{"compound": "W3Ir", "space_group": "Pm-3n, cubic", "method": "PBEsol", "average DOS within approximately ±0.2 eV of the Fermi level [states/eV per atom]": 0.949}